First-principles data

crystal; system; functional; remark; O 1s XPS binding energy referred to the vacuum level of the surface before adsorption and calibrated to a single measured peak [eV]; O 1s binding energy shift relative to the substrate peak [eV]
α-cristobalite SiO2(101) surface with 4.9 single silanol groups per nm²; "O atom (in AlCl3HHfO2; bonded to H and Al; accepting an H bond from O) of the adsorbed product of the step Al-O-H* + HfCl4 → Al-O-HfCl3* + HCl (earlier: AlMe3 monomer binds at O-H and loses Me as CH4, then H2O replaces the grafted group's Me with OH, releasing CH4 (twice)), coverage = 0.61/nm2"; HSE06 ΔSCF on r²SCAN+rVV10 geometries; "its lab check passed, but had no case like this; the product may have lower forms"; 537.77; -0.18